{"formula": "gaseous InMe(NMe3)", "case": "name: methyl(trimethylamine)indium", "xc": "CCSD(T)//ωB97X-D3(BJ)", "remark": "not checked against measurements", "vertical ionization energy [eV]": 6.74, "adiabatic ionization energy [eV]": 6.44}
{"formula": "amorphous InGaZnO4 generated with a cooling rate of 270 K/ps", "case": "O atom (of a hydroxyl; neighbours Ga at 1.83 Å (which has 4 O); H at 0.969 Å; 0.97 Å from the defect) at interstitial H (charge -1; as a hydroxyl; nearest metals Ga at 2.3 Å, Ga at 2.8 Å, In at 3.3 Å, In at 3.3 Å and In at 3.6 Å)", "xc": "r2SCAN ΔSCF", "remark": "a learned potential made the glass; metals trap two of the electrons, and in HSE06 such forms are almost never as stable as charge +1; without the cell's charged background, about 0.2 eV higher per unit of positive charge", "core-level O 1s binding-energy shift (relative to its element's mean in the defect-free film) [eV]": 0.68}